Calculated properties

tetragonal IrCo3Al4 (P4/mmm, No. 123), neutral Ir vacancy, 32-atom cell by PBEsol → mean outward relaxation of the nearest neighbours around the defect -0.114 Å, maximum host-atom displacement 0.114 Å
trigonal NbCoTe2 (P3m1, No. 156) by PET-OMat-S+D3(BJ) (machine-learned potential) → lowest zone-center optical phonon frequency (negative if imaginary) 96.16 1/cm
trigonal Pd6Ge2S (P31m, No. 157), neutral Pd vacancy (4-fold site), 27-atom cell by HSE06 → density of states N(E) averaged over approximately E_F ± 0.4 eV 0.313 states/eV per atom
monoclinic La2ZnSi (P2_1/m, No. 11), neutral Zn on the La site (next to 4 Si and 3 Zn), 32-atom cell by r²SCAN → mean outward relaxation of the nearest neighbours around the defect 0.038 Å, maximum host-atom displacement 0.555 Å
trigonal TiCoSi (P31m, No. 157), Ti-site Y, 1 in 9 by r²SCAN → ΔE_sub 1.43 eV
orthorhombic HfPd2Cu (Pmmn, No. 59), Hf-site Zr, 1 in 8 by r²SCAN+SOC → density of states N(E) averaged over approximately E_F ± 0.4 eV 0.393 states/eV per atom
monoclinic MgSn5Te6 (010) surface (C2/m, No. 12), 13.2 Å film by rVV10 (remark: doubtful: it includes the strain energy of another functional's geometry) → surface energy γ 0.42 J/m²
orthorhombic HfSb3 (Cmcm, No. 63) by PET-OMat-S (machine-learned potential) → cell volume per atom 25.0 Å^3/atom
tetragonal Pb4Se3Te (P4/mmm, No. 123), Te-site P, 1 in 4 by r²SCAN → ΔE_sub 1.41 eV
tetragonal TiV5Sb2 (P-4m2, No. 115) by optB88-vdW → density of states N(E) averaged over approximately E_F ± 0.4 eV 1.164 states/eV per atom
V5W4Cr (P4/mmm), (110) surface, 8.5 Å film by HSE12s (remark: doubtful: it includes the strain energy of another functional's geometry) → surface energy γ 3.29 J/m²
monoclinic Pb3Sn2S3TeSe (Cm, No. 8) by PET-MAD-S 1.6 (machine-learned potential) → compression modulus 32 GPa
tetragonal MoGe2, Ge-site Cd, 25% Cd by r²SCAN → unit cell dimension a 3.322 Å, unit-cell parameter c 8.816 Å, mean distance between the dopant and its 10 nearest neighbours 2.833 Å, volume change per atom 7.788 %
monoclinic Ti4C2O (001) surface (C2/m, No. 12), 13.9 Å film by HSE06 → computed energy band gap 0.00 eV
L12 AuCu3, Cu-site Ca, 1 in 24 by PET-OMat-S (machine-learned potential) → ΔE_sub -0.02 eV
W7Ag (Cmmm), (010) surface, 4.4 Å film by MACE-MPA-0 (machine-learned potential) → surface energy γ 2.61 J/m²